We ran r²SCAN+rVV10 on a CH5B9Br5Cs(1 0 0) slab [P4/nmm, No. 129] (H-terminated, with 2 Br and B beneath) and found that its γ_surf is 0.14 J/m2. When the (102) surface of MgCdZn2S4 [I-42m] (ending in MgCdZn2S4 over MgCdZn2S4) is calculated with DFT (r2SCAN), the γ_surf is 0.54 J/m2. When a Ca2Bi2O5(1 0 0) slab [P-1, No. 2] (Bi-terminated, with O beneath) is calculated with DFT (r2SCAN), the γ_surf is 0.44 J/m2. When an YGa6(0 0 1) slab [P4/nbm, No. 125] (terminated by half a layer of Y, with Ga beneath) is calculated with DFT (r2SCAN), the γ_surf is 1.22 J/m2. When the (10-14) surface of Ba4CaS5 [R-3m] (ending in half a plane of CaS over Ba) is calculated with r²SCAN+rVV10, the γ_surf is 0.77 J/m2. We ran DFT (r2SCAN) on a BiMg2VO6(1 0 0) slab [Pnma, No. 62] (O-terminated, with O and V beneath) and found that its γ_surf is 1.03 J/m2. We ran DFT (r2SCAN) on an YAu(0 1 0) slab [Cmcm, No. 63] (Y-terminated, with Au beneath) and found that its γ_surf is 1.05 J/m2. We ran DFT (r2SCAN) on a ZnSnP2(1 0 0) slab [P-4m2, No. 115] (terminated by half a layer of SnP, with ZnP beneath) and found that its γ_surf is 0.94 J/m2. When a Sr(OH)2(0 0 1) slab [Pnma, No. 62] (OH-terminated, with H, O and Sr beneath) is calculated with DFT (r2SCAN), the γ_surf is 0.42 J/m2. We ran DFT (r2SCAN) on the (100) surface of CoB [Pnma] (ending in Co over B) and found that its γ_surf is 3.32 J/m2. We ran DFT (r2SCAN) on an Y3Ni4Al2(1 0 0) slab [C2/m, No. 12] (terminated by half a layer of Y, with Ni beneath) and found that its γ_surf is 1.42 J/m2. When a C8H6Br2CdN4(0 0 1) slab [Cmcm, No. 63] (Br-terminated, with CdC8N4H6 beneath) is calculated with r²SCAN+rVV10, the γ_surf is 0.23 J/m2. When the (102) surface of LiHSeO3 [P212121] (ending in LiHO2 over O) is calculated with DFT (r2SCAN), the γ_surf is 0.28 J/m2. We ran DFT (r2SCAN) on an ordered Ta0.5Nb0.5Mn(1 0 0) slab [P4/mmm, No. 123] (terminated by half a layer of Mn, with TaNb beneath) and found that its γ_surf is 3.62 J/m2. When the (110) surface of Y2FeGaC [P4/mmm] (ending in half a plane of Y over FeGaC) is calculated with DFT (r2SCAN), the γ_surf is 1.87 J/m2. We ran DFT (r2SCAN) on the (10-10) surface of UCoGa [P-62m] (ending in half a plane of UCoGa over Ga) and found that its γ_surf is 1.73 J/m2. When a C15 ScAl2(1 1 0) slab (terminated by half a layer of Al, with ScAl beneath) is calculated with DFT (r2SCAN), the γ_surf is 1.51 J/m2. When a L12 LuAl3(1 1 0) slab (terminated by half a layer of Al, with LuAl beneath) is calculated with DFT (r2SCAN), the γ_surf is 1.55 J/m2. We ran DFT (r2SCAN) on the (101) surface of SrZnO2 [Pnma] (ending in Zn over Sr and O) and found that its γ_surf is 0.94 J/m2. We ran DFT (r2SCAN) on the (0001) surface of ScAl3 [R-3m] (ending in ScAl3 over ScAl3) and found that its γ_surf is 1.28 J/m2. We ran DFT (r2SCAN) on an Ag3SeF2(0 1 1) slab [Immm, No. 71] (terminated by half a layer of Ag, with F beneath) and found that its γ_surf is 0.42 J/m2. We ran DFT (r2SCAN) on a SiP2O7(11-20) slab [P6_3/m, No. 176] (terminated by half a layer of O, with half a layer of O and O beneath) and found that its γ_surf is 0.95 J/m2. We ran DFT (r2SCAN) on the (100) surface of half-Heusler HfRhSb [F-43m] (ending in half a plane of Rh over HfSb) and found that its γ_surf is 1.84 J/m2. We ran DFT (r2SCAN) on the (10-14) surface of calcite-type GaBO3 [R-3c] (ending in O over GaBO) and found that its γ_surf is 0.88 J/m2. We ran DFT (r2SCAN) on a Rh2GeSb(1 1 0) slab [Pmc2_1, No. 26] (GeSb-terminated, with Rh beneath) and found that its γ_surf is 1.28 J/m2. When the (1 2 0) surface of Nb9O21(PO4) [I-4, No. 82] (O-terminated, with O, O, O and O beneath) is calculated with DFT (r2SCAN), the γ_surf is 1.05 J/m2. When the (0 1 -1) surface of MoO(SO4) [P-1, No. 2] (S-terminated, with O beneath) is calculated with r²SCAN+U, the γ_surf is 0.51 J/m2. We ran r²SCAN+U on a Cs2Ni(NO3)4(0 1 0) slab [P-1, No. 2] (terminated by O (out of 3 O), with N, 2 O (out of 3 O) and O beneath) and found that its γ_surf is 0.17 J/m2. When the (10-2) surface of Sb3AsTe6 [P21/m] (ending in Te over Te and Te) is calculated with r²SCAN+rVV10, the γ_surf is 0.18 J/m2. When a HgBeSe2(1 0 1) slab [I-42d, No. 122] (terminated by half a layer of Se, with Hg beneath) is calculated with DFT (r2SCAN), the γ_surf is 0.53 J/m2. We ran r²SCAN+U on the (21-34) surface of La3MoO6 [R-3] (ending in LaO over LaO and O) and found that its γ_surf is 1.01 J/m2. When a ZnPdF6(10-11) slab [R-3, No. 148] (terminated by half a layer of Zn, with F beneath) is calculated with DFT (r2SCAN), the γ_surf is 0.72 J/m2.